HfS2 (P-3m1) (on the lattice of HfSe2) was studied in PBE+D3(BJ), where its C$_{33}$ equals 9.14 GPa, its C$_{44}$ equals 5.22 GPa and its Poisson's ratio ν$_{H}$ in the Hill approximation equals 0.123.